We ran r2SCAN+rVV10 on At1 Cl3 Nb1 (space group Immm) and found that its E_form is -1.29 eV per atom.
We ran r²SCAN on Ag2 Al1 Cu1 F6 (space group C2/m) and found that its main component Vzz of the EFG tensor at Al is 1.52 ×10²¹ V/m², its Al-site field-gradient asymmetry parameter is 0.10, its Al quadrupolar coupling constant CQ (absolute value) is 5.38 MHz and its Al NQR frequency ν_NQR (highest line) is 1.61 MHz.
We ran r2SCAN+rVV10 on H4 I1 P1 (space group P4/nmm) and found that its ab-plane effective electron mass is 0.47 m0 and its electron m* (∥ c) is 0.72 m0.
When Bi1 In4 (space group C2/m) is calculated with r2SCAN+rVV10, the total DOS at the Fermi energy calculated with SOC is 0.41 per eV per atom.
We ran r²SCAN on Y2MnRu3 (space group R-3m) and found that its Fermi-level DOS projected onto Y 4d orbitals (per eV per Y atom) is 0.39, its Fermi-level DOS projected onto Mn 3d orbitals (per eV per Mn atom) is 0.41 and its Fermi-level DOS projected onto Ru 4d orbitals (per eV per Ru atom) is 1.01.
When LaCo2Al9 (space group I41/amd) is calculated with r²SCAN, the ħω_p (intraband, unscreened) is 2.37 eV, the lowest unscreened intraband plasma energy over electric-field directions is 1.74 eV, the lowest-energy plasmon is 15.69 eV, the localized surface plasmon resonance quality factor −ε1/ε2 at 633 nm is 0.03, the solar absorptance of an opaque sample is 39 % and the fraction of daylight transmitted by a 10-nm-thick film is 17 %.
We ran r2SCAN+rVV10 on BaAu2SiS4 (space group I222) and found that its elastic stiffness C44 is 5.3 GPa, its elastic stiffness C55 is 14.2 GPa and its elastic stiffness C66 is 19.0 GPa.
We ran r²SCAN on Ag1 Li1 O1 (space group I4/mmm) and found that its electron effective mass for density of states calculations is 0.80 m0, its NC (300 K) is 1.8e+19 per cm³, its energy offset of the second conduction band from the first is 0.93 eV, its mh is 2.3 m0, its hole density-of-states effective mass is 2.3 m0 and its effective density of states at the valence band edge at room temperature is 8.7e+19 per cm³.
When Mo1 O6 Pa1 Rb2 (space group I4/mmm) is calculated with r²SCAN, the main component Vzz of the EFG tensor at Rb is -1.80 ×10²¹ V/m², the Rb-site field-gradient asymmetry parameter is 0.00, the Rb quadrupolar coupling constant CQ (absolute value) is 5.81 MHz, the Rb NQR frequency ν_NQR (highest line) is 2.90 MHz, the main component Vzz of the EFG tensor at Mo is -4.83 ×10²¹ V/m² and the Mo-site field-gradient asymmetry parameter is 0.00.
When Au1 Nb1 Rh1 Ti1 (space group P4mm) is calculated with r²SCAN, the computed band-gap energy (incl. SOC) is 0.00 eV.
We ran r2SCAN+rVV10 on Fr1 I3 K2 (space group P3̄m1) and found that its 3p-projected electron count per K site in the occupied bands is 6.0, its VBM-referenced center of mass of the occupied K 3p partial DOS is -12.26 eV, its 5p-projected electron count per I site in the occupied bands is 5.7 and its VBM-referenced center of mass of the occupied I 5p partial DOS is -0.52 eV.
When Cu1 Pa1 S4 Tl1 (space group P2₁/m) is calculated with r²SCAN, the E_form is -1.09 eV per atom.